DFT results

Task: estimate the r2SCAN+rVV10 result for a polar o-phase (Pca21) ZrO2 (011) film with 8 layers of metal ions and vacuum on both sides (polar c axis, 1×2 supercell, 1 OH⁻ adsorbed on the positive surface and as many H⁺ on the negative surface per 76 Å² cell) (remark: not checked against measurements).
Answer: mean bond length ⟨d⟩ between OH and its 1 cation neighbour on the face with positive bound charge 1.95 Å and mean q_Bader of OH bound to 1 cation (P+ surface) -0.64 e

Task: estimate the r2SCAN+rVV10 result for free-standing wz-ZnO(11-20) (bulk space group P6_3mc, thickness of 10 cation layers) (H2O uptake: 4 per 29 Å² per face) (remark: not checked against measurements).
Answer: average bond length d_avg between surface OH and its 1 coordinating cation 1.94 Å, mean Bader charge of surface μ_1-OH -0.67 e, average M–OH bond length for surface OH coordinated to 3 cations 2.01 Å, Bader group charge averaged over surface OH species with 3-fold cation coordination -0.66 e, mean q_Bader of H2O at the surface (cation coordination number 0) 0.00 e and average bond length d_avg between surface H2O and its 1 coordinating cation 2.28 Å

Q: What does r2SCAN+rVV10 give for an isolated slab with 5 metal-atom layers built from bulk P42/nmc Hf0.5Zr0.5O2 in the (101) orientation (indices defined for lattice constants 3.6, 3.6, 5.2 Å, hafnium and zirconium occupying alternate planes, double-sided adsorption with 2 H2O per side in a 45 Å² cell) (remark: not checked against measurements; it may have no barrier to the lower form; sensitive to the arrangement of H; only metastable)?
A: The average bond distance d_avg on the higher-vacuum-level face for OH coordinated by 1 cation is 2.02 Å, the avg. Bader charge of 1-fold cation-coordinated OH on the slab face with higher E_vac is -0.66 e, the average bond length d of OH with 2 cation neighbors on the higher-vacuum-level side is 2.15 Å, the mean Bader charge on OH coordinated to 2 cations on the higher-vacuum-level side is -0.68 e, the average bond distance d_avg on the higher-vacuum-level face for H2O coordinated by 1 cation is 2.23 Å and the avg. Bader charge of 1-fold cation-coordinated H2O on the slab face with higher E_vac is 0.01 e.